the reaction Hf(NH2)I4* → Hf(HI)(NH)I3* on Hf/N-terminated HfN(100) was studied in r2SCAN+rVV10//rev-vdW-DF2 (remark: the same calculation in rev-vdW-DF2 missed its lab check; the program warned about an electronic state), where its activation barrier from the adsorbed reactant equals 1.71 eV.